{"compound": "Co5Pd3", "space_group": "I4/mmm", "system": "Ni substituting for Co (next to 8 Co and 4 Pd), 20% Ni", "method": "r2SCAN-L", "density of states within about 0.4 eV of the Fermi energy [states/eV per atom]": 1.019, "DOS spin polarization near EF [%]": -73.52, "total spin moment per cell [μB]": 9.034, "highest spin moment of any atom [μB]": 1.877}
{"compound": "In₅Ni", "space_group": "I4/mcm", "method": "DFT-r2SCAN", "density of states within about 0.4 eV of the Fermi energy [states/eV per atom]": 0.316}
{"compound": "Se₁₀Sn₂TaTi₂", "space_group": "P3m1", "method": "optB88-vdW", "density of states within about 0.4 eV of the Fermi energy [states/eV per atom]": 0.335}
{"compound": "Co₃Ni", "space_group": "P6₃/mmc", "method": "DFT-HSE06", "remark": "doubtful: the cells may be in different spin or electronic states, so their differences needn't come from the stated change", "density of states within about 0.4 eV of the Fermi energy [states/eV per atom]": 0.401, "DOS spin polarization near EF [%]": -54.71, "highest spin moment of any atom [μB]": 2.069}
{"compound": "Ni₆Pd", "space_group": "I4/mmm", "method": "N12", "density of states within about 0.4 eV of the Fermi energy [states/eV per atom]": 1.552, "DOS spin polarization near EF [%]": -58.91, "highest spin moment of any atom [μB]": 0.609}
{"compound": "ScZrTe", "space_group": "P4/nmm", "system": "W substituting for Sc, 1 in 8", "method": "mBEEF", "density of states within about 0.4 eV of the Fermi energy [states/eV per atom]": 0.693}
{"compound": "ordered Sn₀.₅Ge₀.₅", "space_group": "Cm", "system": "Bi_Ge (next to 2 Ge and 2 Sn), substitution level 1/18", "method": "r2SCAN+SOC", "density of states within about 0.4 eV of the Fermi energy [states/eV per atom]": 0.133}
{"compound": "Co₆Ge₆Li", "space_group": "P-31m", "system": "Al_Ge (site 3 of 3), substitution level 1/18", "method": "DFT-PBEsol", "density of states within about 0.4 eV of the Fermi energy [states/eV per atom]": 0.810}
{"compound": "NbTa₈", "space_group": "I4/mmm", "system": "neutral Oᵢ, simulation box of 27 atoms", "method": "DFT-PBEsol", "density of states within about 0.4 eV of the Fermi energy [states/eV per atom]": 1.102}
{"compound": "Sn₄Zn", "space_group": "C2/c", "system": "neutral Arᵢ, simulation box of 30 atoms", "method": "DFT-HSE06", "remark": "doubtful: the cells may differ in a second way, such as a distortion that only some of them made, so their differences needn't come from the stated change", "density of states within about 0.4 eV of the Fermi energy [states/eV per atom]": 0.388}
{"compound": "Cu₃GeLa₂", "space_group": "Fmmm", "system": "neutral v_La (next to 8 Cu and 4 Ge), simulation box of 36 atoms", "method": "r2SCAN+D3(BJ)", "density of states within about 0.4 eV of the Fermi energy [states/eV per atom]": 0.594}
{"compound": "Ba₆Ga₅N", "space_group": "R-3c", "system": "neutral N_Ga (4-fold site), simulation box of 24 atoms", "method": "DFT-HSE06", "density of states within about 0.4 eV of the Fermi energy [states/eV per atom]": 0.480}
{"compound": "AlLa₂Ru₂", "space_group": "C2/c", "method": "DFT (LDA)", "density of states within about 0.4 eV of the Fermi energy [states/eV per atom]": 0.611}
{"compound": "ZrPt2Se4Te2", "space_group": "P3m1", "system": "Ta substituting for Zr, 1 in 4", "method": "r2SCAN+D3(BJ)", "density of states within about 0.4 eV of the Fermi energy [states/eV per atom]": 0.277}
{"compound": "FeNb₆Pd", "space_group": "Pm-3", "method": "revTPSS", "density of states within about 0.4 eV of the Fermi energy [states/eV per atom]": 0.933}
{"compound": "Ta₅W₃", "space_group": "R32", "method": "MS-B86bl", "density of states within about 0.4 eV of the Fermi energy [states/eV per atom]": 0.969, "enthalpy of mixing ΔH_mix with respect to pure Pm-3n tungsten and Pm-3n tantalum [meV atom⁻¹]": 12.42}
{"compound": "CuIn₅Ni₆", "space_group": "P-6m2", "system": "Co_Ni, substitution level 1/18", "method": "DFT-PBEsol", "density of states within about 0.4 eV of the Fermi energy [states/eV per atom]": 0.644}
{"compound": "AlC₂Ta", "space_group": "P3m1", "system": "Si_Al, substitution level 1/9", "method": "DFT-r2SCAN", "density of states within about 0.4 eV of the Fermi energy [states/eV per atom]": 0.079}
{"compound": "Y8ZnTe4Se3", "space_group": "R-3m", "method": "DFT-r2SCAN", "density of states within about 0.4 eV of the Fermi energy [states/eV per atom]": 0.415}
{"compound": "AuCu4Sn3", "space_group": "Pmm2", "method": "r2SCAN+SOC", "density of states within about 0.4 eV of the Fermi energy [states/eV per atom]": 0.395}
{"compound": "As₂CaTa", "space_group": "R-3m", "system": "Si_As, substitution level 1/14", "method": "r2SCAN+D3(BJ)-ATM+SOC", "density of states within about 0.4 eV of the Fermi energy [states/eV per atom]": 0.423}
{"compound": "AlGeIr₂Mn₂Ti₂", "space_group": "P-4m2", "system": "neutral v_Ti (site 2 of 2), simulation box of 32 atoms", "method": "DFT-PBEsol", "density of states within about 0.4 eV of the Fermi energy [states/eV per atom]": 0.564, "DOS spin polarization near EF [%]": -41.21, "total spin moment per cell [μB]": 7.561, "highest spin moment of any atom [μB]": 2.116}
{"compound": "Pd8Cu3", "space_group": "C2/m", "method": "OFR2", "density of states within about 0.4 eV of the Fermi energy [states/eV per atom]": 1.256}
{"compound": "GaGeMn", "space_group": "P4/nmm", "system": "Ni_Ge, substitution level 1/8", "method": "DFT-HSE06", "density of states within about 0.4 eV of the Fermi energy [states/eV per atom]": 0.314, "DOS spin polarization near EF [%]": -24.75, "total spin moment per cell [μB]": 26.55, "highest spin moment of any atom [μB]": 3.551}
{"compound": "cubic Laves phase Ir₂Pu", "system": "La_Pu, substitution level 1/8", "method": "DFT-HSE06", "remark": "doubtful: the cells may be in different spin or electronic states, so their differences needn't come from the stated change", "density of states within about 0.4 eV of the Fermi energy [states/eV per atom]": 0.566, "DOS spin polarization near EF [%]": 28.29, "total spin moment per cell [μB]": 34.69, "highest spin moment of any atom [μB]": 4.840}
{"compound": "FHZr₂", "space_group": "P-4m2", "method": "DFT-PBEsol", "density of states within about 0.4 eV of the Fermi energy [states/eV per atom]": 0.471}
{"compound": "GaNi₂S₃", "space_group": "Cc", "system": "neutral Ga_Ni (site 2 of 2), simulation box of 36 atoms", "method": "rVV10", "density of states within about 0.4 eV of the Fermi energy [states/eV per atom]": 0.733}
{"compound": "As₃In₆P₂Sb", "space_group": "P3m1", "system": "neutral v_In (site 4 of 6), simulation box of 36 atoms", "method": "r2SCAN+SOC", "density of states within about 0.4 eV of the Fermi energy [states/eV per atom]": 0.342}
{"compound": "V₃W₅", "space_group": "Im-3m", "system": "Mo_W (next to 8 W), substitution level 1/20", "method": "r2SCAN-L", "density of states within about 0.4 eV of the Fermi energy [states/eV per atom]": 0.664}
{"compound": "rock-salt indium(II) telluride", "system": "As_In, As doping level: 12.5%", "method": "v2-sregTM", "density of states within about 0.4 eV of the Fermi energy [states/eV per atom]": 0.443}
{"compound": "Ge₂SiTi₃", "space_group": "P6₃/mmc", "system": "neutral v_Si, simulation box of 36 atoms", "method": "DFT-r2SCAN", "density of states within about 0.4 eV of the Fermi energy [states/eV per atom]": 0.433}
{"compound": "monostrontium ruthenate (SrRuO₃)", "space_group": "I4/mcm", "method": "DFT-r2SCAN", "density of states within about 0.4 eV of the Fermi energy [states/eV per atom]": 0.296, "DOS spin polarization near EF [%]": -78.62, "highest spin moment of any atom [μB]": 1.122, "measured": "SrRuO3 (perovskite, Pnma): ordered moment = 1.4 μB (for Ru, neutron diffraction)"}